With detailed balance with unit sticking on optB88-vdW//rev-vdW-DF2, we obtain for Al(CH3CH(CH2)CH3)Br2 adsorbed on Al-terminated D023-ZrAl3(110) (remark: the same calculation in rev-vdW-DF2 missed its lab check on binding energies) a log₁₀ of the desorption rate coefficient in s⁻¹ at 200 °C of -4.8, a log₁₀ of the desorption rate coefficient in s⁻¹ at 300 °C of -0.9 and a log₁₀ of the desorption rate coefficient in s⁻¹ at 400 °C of 1.9.
With r²SCAN, we obtain for cleavage along the (100) plane of CoSi (cobalt monosilicide) (P213) (B20 structure, interplanar spacing at the cut 1.28 Å, mixed Co/Si termination on each face) (remark: r2SCAN probably overstates the clean faces' magnetism) a cohesive stress at a rigid separation of 0.15 Å of 21.0 GPa, a cohesive stress at a rigid separation of 0.3 Å of 31.5 GPa, a cohesive stress at a rigid separation of 0.45 Å of 34.9 GPa, a cohesive stress at a rigid separation of 0.49 Å of 35.1 GPa, a cohesive stress at a rigid separation of 0.6 Å of 34.2 GPa and a cohesive stress at a rigid separation of 0.8 Å of 30.0 GPa.
With HISS, we obtain for the Al–S complex (Al_Ge–S_Ge) in Ge (germanium) (total spin moment of 1 μB in the 0 charge state and 0 μB in the -1 charge state) (remark: it has rearranged away from the named sites; such values missed their lab check) a Franck–Condon relaxation energy in charge state 0 after a vertical transition from charge state -1 of 0.63 eV and a Franck–Condon relaxation energy in charge state -1 after a vertical transition from charge state 0 of 0.32 eV.
With r²SCAN, we obtain for a Si dopant on a Ge site in hexagonal germanium dioxide (charge 0, C2 symmetry, local vibrational mode: the 10th highest of 10, in a phonon gap) a modal KE fraction (nearby Ge, 2nd highest value of 4) of 0.04, a fractional contribution of a nearby germanium atom to the kinetic energy of the mode (3rd highest of 4 such contributions) of 0.03 and a mode kinetic energy fraction on the 4th-largest contributor of 4 nearby Ge atoms of 0.03.
With LAK on r2SCAN geometries, we obtain for a Ga atom (neighbours O at 1.81, 1.84 and 1.91 Å; H at 1.56 Å; nearest metal In at 3.19 Å; 1.56 Å from the defect) at an O vacancy holding two H (charge 0; as two H on metals; the missing O was bonded to 3 Ga; nearest metals Ga at 2.1 Å, Ga at 2.3 Å, Ga at 2.9 Å, Zn at 3.0 Å and Ga at 3.2 Å) in amorphous In-Ga-Zn-O (In:Ga:Zn = 1:4:1) (remark: such values missed their lab check; a learned potential made the glass; includes a lasting rearrangement of the glass) a ⁷¹Ga quadrupole coupling C_Q (eQV_zz/h) of 23.1 MHz and an asymmetry parameter of the nuclear quadrupole interaction of 0.79.
With r2SCAN+rVV10, we obtain for the 6-cation-layer rutile (P42/mnm) TiO2(110) slab in vacuum (2×1 cell, bare faces, 2 lanthanum in place of titanium and 1 oxygen vacancy per 38 Å² cell, dopants in the first cation layer from the surface) (remark: not checked against measurements) a solution energy (taking up hexagonal La2O3 and giving off rutile TiO2) of 0.245 eV per La and a change in the vacuum level difference across the slab relative to the undoped slab (surface closer to the dopants minus surface farther away) of -0.23 eV.
With PBEsol on r2SCAN geometries, we obtain for a Li dopant on a Si site in Mo3Si (trimolybdenum silicide) (Pm-3n) (remark: not checked against measurements) a heat of solution of lithium (references: bulk Li and bulk Si) of 2.22 eV.
Calculations on the etch step (*N)2(*NH)Si(NH2) + HF(g) + H2O(g) → (*N)(*NH)SiF(NH2) + *NH + H2O(g) (HF breaking the Si-N back bond (to *N), with H2O as the proton's relay) on a-Si3N4 surface model with 4.3 NH2 sites and 4.3 NH sites per nm² (at the silicon atom originally bound to nitrogen at 1.71, 1.71, 1.81 and 1.85 Å, with the 1.81 Å bond being cleaved, 1.16 nm² slab model) with RPBE//r2SCAN+rVV10 (remark: r2SCAN+rVV10 missed its lab check on barriers; a lower path may exist; its edge-sharing tetrahedra may be unusually reactive; one patch of a glass that a learned potential made; one site of one small amorphous model; the surface is metastable, as it has a lower form) yield an activation barrier relative to the adsorbed reactants of 1.55 eV, a transition state energy ETS referenced to the free reactants of 0.53 eV and a reverse activation energy relative to the adsorbed products of 1.22 eV.
With r2SCAN+rVV10//rev-vdW-DF2, we obtain for the surface step SiI* + H* → HI* + Si* on Si-terminated HfSi(210) (axes b < c < a) (remark: not checked against measurements) an energy of reaction with all species adsorbed separately of 0.93 eV.
With HSE06, we obtain for a Ti dopant on a Zr site in baddeleyite (zirconia) (charge -1, spin 1/2, about C1 symmetry, nucleus: O with 3 Zr at 2.13 to 2.23 Å and 1 Ti at 2.18 Å, 2.18 Å from the atom with the most spin) a ¹⁷O Fermi contact term of 1.61 MHz, an electron–nuclear dipolar coupling constant T for ¹⁷O (A∥ = A_iso + 2T) of -2.07 MHz, a site spin magnetisation (Voronoi-cell integration) of 0.014 electrons and a p-projected spin magnetization within the atom's PAW sphere of 0.001 electrons.
With HSE06, we obtain for interstitial hydrogen near the SiO2/Si(110) heterointerface (1.3 Å from interface 1 in a-SiO2, bonded to 2 Si for q = +1 and to 1 Si for q = -1) (remark: one site in one model; its rebonding leaves an atom further out short of a bond; its depth differs with its charge; this method missed its lab check; includes rebonding) a ΔQ (+1/-1) of 7.0 amu^½ Å.
Calculations on an O atom (bonded to 2 In and 2 Zn at 1.95 to 2.49 Å) in amorphous In-Zn-O with In:Zn = 1:5 (defect-free quenched configuration #6) with HSE06 on r2SCAN geometries (remark: such values missed their lab check; a learned potential made the glass; the sign means little, as η is near 1) yield a ¹⁷O C_Q of -2.02 MHz.
Calculations on an H atom (neighbours Ga at 1.62 Å (which has 3 O), Zn at 1.96 Å (4 O); nearest O at 2.50 and 2.75 Å) at an O vacancy holding one H (charge 0; as H on metal; the missing O was bonded to 1 In, 1 Ga and 2 Zn; nearest metals Ga at 2.0 Å, In at 2.1 Å, Zn at 2.1 Å, Ga at 2.9 Å and Zn at 3.3 Å) in a-InGaZnO4 (cooling rate 3 K/ps) with r²SCAN (remark: a learned potential made the glass; this form is never the stable one in HSE06) yield a s-channel spin population in the atom's projector augmented-wave sphere of 0.009 electrons.
Calculations on MoCl5 on alpha-cristobalite SiO2(101) bearing 4.9 surface Si-CH3 groups per nm² (coverage 0.61 per nm², reacted: split into MoCH3Cl4 (with CH3 from the surface, unbound) and Cl (on Si), 1 Mo-Cl bond opened) with ωB97M-V//r2SCAN+rVV10 (remark: not checked against measurements; other products may be lower) yield a reactive adsorption energy from the gas (negative if exothermic) of -0.68 eV.
Calculations on gaseous Mn(SiH3)(CO)4 (name: tetracarbonyl(silyl)manganese) with B2GP-PLYP-D3(BJ)//ωB97X-D3(BJ) (remark: not checked against measurements) yield an IP_vert of 9.38 eV, an adiabatic ionization potential with rearrangement of the cation of 8.25 eV, an AEA of 3.39 eV and an anion vertical detachment energy of 3.66 eV.
Calculations on Sn on Hf's site next to W on Hf's site in monoclinic HfO2 (P21/c) (charge -2, spin 1, about C1 symmetry, nucleus: O with 2 Hf at 2.05 to 2.09 Å and 1 W at 2.08 Å, 2.08 Å from the atom with the most spin) with HSE06 yield a p-projected spin magnetization within the atom's PAW sphere of 0.022 electrons.
Calculations on an In vacancy near the interface of Al2O3 on cation-terminated In0.5Ga0.5As(001) (9.3 Å into the In0.5Ga0.5As from interface 2, the lower cation-terminated (001) face of In0.5Ga0.5As against Al2O3, at a site bonded to 4 As) with HISS (remark: one site in one model; the defect moves or rebonds away from this site; the same calculation in HSE06 missed its lab check) yield an effective U for charge state +2 of -0.48 eV.
With PBE0-D3(BJ)//ωB97X-D3(BJ), we obtain for the gas-phase addition W((CH3)3CN)2(N(CH3)2)2 + HCl → W((CH3)3CNH)((CH3)3CN)(N(CH3)2)2Cl (remark: not checked against measurements) a ΔH_rxn at 298 K of -95.0 kJ/mol.
With optB88-vdW on rev-vdW-DF2 geometries, we obtain for an ordered monolayer of the phosphonic acid C11H25O4P (R-PO(OH)2 → RPO3H* + ½ H2, R = 11-hydroxyundecyl) on clean Ta(110) (grafting density 3.72 molecules/nm², 2 per simulation cell) (remark: this kind of calculation missed its lab check; such changes were mostly too negative; noisy by about 0.05 eV) a work function change upon coating of -2.31 eV.
With r2SCAN with half a core hole, we obtain for an O atom (neighbours Ga at 1.82 Å (which has 4 O), In at 2.11 Å (6 O), In at 2.22 Å (6 O)) in amorphous In-Ga-Zn oxide (In:Ga:Zn = 3:2:1) (defect-free, quenched sample 7, 1 eV broadening, energy scale calibrated to ZnO's measured peak) (remark: such values missed their lab check; a learned potential made the glass) a rising-edge energy at 0.25 Mb in the O K-edge absorption spectrum of 531.64 eV, an absorption-weighted mean photon energy ⟨E⟩ at the O K edge from 528 to 548 eV of 538.64 eV, an energy position of peak 1 of 3 in the O K-edge X-ray absorption near-edge structure of 533.9 eV, a position of the 2nd of 3 oxygen K-edge absorption peaks of 537.5 eV and an oxygen K-edge NEXAFS peak position (3rd peak out of 3) of 545.1 eV.
With r2SCAN on HSE06 geometries, we obtain for Mn at an interstitial site in zincblende SiGe (an ordered alloy, charge 0, spin 3/2, about C3v symmetry, nucleus: Si with 4 Ge at 2.39 to 2.48 Å and 1 Mn at 2.45 Å, 2.45 Å from the atom with the most spin, mean of 3 alike) (remark: the ground state is unsure) a site spin magnetisation (Voronoi-cell integration) of 0.019 electrons.
With DD-PBE0 on HSE06 geometries, we obtain for a Cr dopant on a Si site in 3C-silicon carbide (3C polytype, charge +1, spin 1/2, about D2d symmetry, nucleus: Si with 4 C at 1.88 to 1.90 Å, 3.1 Å from the atom with the most spin, mean of 8 alike) (remark: the isotropic part lacks core polarization) an isotropic part of the ²⁹Si hyperfine tensor of -24.4 MHz and an axial component b of the ²⁹Si hyperfine tensor (A∥ = a + 2b) of -1.81 MHz.
With HSE06 on r2SCAN geometries, we obtain for interstitial Cu at the perfect screw dislocation in GaAs (gallium arsenide) (F-43m) (Burgers vector 1/2⟨110⟩, line along ⟨110⟩, core structure: glide set, reconstructed with a double period, one defect per 16.0 Å of line) (remark: not checked against measurements) a most stable charge state at the dislocation core with the Fermi level at mid-gap of 1 e, a most stable charge state in the bulk with the Fermi level at mid-gap of 1 e and a core-site defect level (+1/-1) above bulk Ev of 0.72 eV.
With transition-state theory on HSE06-D3(BJ)//r2SCAN+rVV10, we obtain for the reaction O-H* + Ge2H6 → O-GeH3* + GeH4 (first ligand exchange; GeH3 = germyl) on hydroxylated α-Al2O3(0001), with 15.3 bridging OH per nm² (1.37 nm² cell) (remark: r2SCAN+rVV10 missed its lab check on barriers) a log10(k/s⁻¹) from the adsorbed state at 300 °C of -3.0 and a log10(k/s⁻¹) from the adsorbed state at 400 °C of -0.7.
Calculations on an interstitial H2O (molecular or as 2 OH) in a-In-Ga-Zn-O with In:Ga:Zn = 2:1:2 (EF at the CBM, relative to gas-phase H2O) with HSE06 (remark: a learned potential made the glass; not checked against measurements, and a related check on crystals missed; without dispersion) yield a site-to-site standard deviation of the formation energy at void-adjacent sites for the dissociated form (two OH), q = 0 of 0.32 eV.
With G0W0@ωB97X-D3(BJ)//ωB97X-D3(BJ), we obtain for gaseous PhCHO (name: benzaldehyde) a binding energy of occupied level 7 counted down from the HOMO, degenerate levels counted once of 15.2 eV, a binding energy of occupied level 8 counted down from the HOMO, degenerate levels counted once of 15.9 eV, a binding energy of occupied level 9 counted down from the HOMO, degenerate levels counted once of 16.5 eV, a binding energy of occupied level 10 counted down from the HOMO, degenerate levels counted once of 17.7 eV and a binding energy of occupied level 11 counted down from the HOMO, degenerate levels counted once of 19.1 eV.
Calculations on the reaction Ti(CH3CH(CH3)O)4* → Ti(CH3CH(CH3)O)3(CH3C(CH3)O)* + H* on Si-terminated C54-TiSi2(111) precovered with 4.4 I per nm² (1.82 nm² cell) with optB88-vdW//rev-vdW-DF2 (remark: the same calculation in rev-vdW-DF2 missed its lab check on clean surfaces' barriers; it binds differently on the clean surface) yield a ΔΔE_TS (covered − clean, each vs. gas phase) of 1.13 eV.
Calculations on a C atom (bonded to 3 H and C) of gaseous butanol (BuOH) (molecule in vacuo) with all-electron r2SCAN ΔSCF on r2SCAN+rVV10 geometries yield a C 1s chemical shift referenced to the carbon atom bonded to 4 H in the free CH4 molecule of -0.42 eV.
With PBEsol on HSE06 geometries, we obtain for F on O's site next to interstitial H in ZrSiO4 (I41/amd) (charge -1, spin 1/2, about C1 symmetry, nucleus: O with 1 Si at 1.61 Å and 2 Zr at 2.19 Å, 2.19 Å from the atom with the most spin, the lower in isotropic coupling's size of 2 such) a ¹⁷O Fermi contact term of 2.22 MHz, an electron–nuclear dipolar coupling constant T for ¹⁷O (A∥ = A_iso + 2T) of -1.04 MHz and a site spin magnetisation (Voronoi-cell integration) of 0.026 electrons.
Calculations on an ordered monolayer of the amine C4H11N (R-NH2 → RNH2*, R = butyl) on bare WC(0001), ending in W (3.9 molecules per nm², 2 per cell) with rev-vdW-DF2 (remark: this kind of calculation missed its lab check; such changes were mostly too negative) yield a work function change upon coating of -2.56 eV.
With PBEsol on rescaled r2SCAN geometries, we obtain for the Ti-Ti pair (Ti on Co's site) in Co (Fm-3m) (108-site supercell) (remark: the same calculation in r2SCAN missed its lab check on indium's pairs in Cu and Ag) a binding energy Eb in the most energetically favorable arrangement identified (positive values indicate attraction) of 0.052 eV.
Calculations on an O atom (bonded to 3 In and 1 Ga; 3.34 Å from the defect) at an O vacancy with one H 2.6 Å away (charge -1; as H on metal; the missing O was bonded to 3 In; the metals nearest to the vacant site are In at 1.6 Å, In at 2.2 Å, In at 2.5 Å, In at 2.8 Å and Ga at 3.0 Å) in amorphous In-Ga-O with In:Ga = 3:1 with HSE06 on r2SCAN geometries (remark: such values missed their lab check; a learned potential made the glass; it may ionize in a larger cell; metals trap two of the electrons, and in HSE06 such forms are almost never as stable as charge +1) yield a ¹⁷O C_Q of 1.23 MHz.